crystal, system, theory, remark, segregation energy relative to the same defect in bulk HfO2 (negative = favourable) [eV]
diffusion of the O vacancy along the (-101) twin boundary in monoclinic HfO2, charge 0, DD-PBE0, the same calculation in r2SCAN missed its lab check; not relaxed in its magnetic state, -0.16